* trigonal BaBePH(11-20) surface (P3m1), 6.0 Å thick film: r²SCAN+D4 ionization potential (IP) 3.71 eV
* tetragonal Sc4CoAl3 (P4/mmm), cobalt-site iridium, 1/4 substitution: PBEsol+SOC density of electronic states g(E) within roughly 0.4 eV on either side of the Fermi level 0.510 states/eV per atom, net spin magnetization integrated over the cell 2.353 μB, maximum local spin moment 1.023 μB, max. abs. orbital moment on a single atom 0.048 μB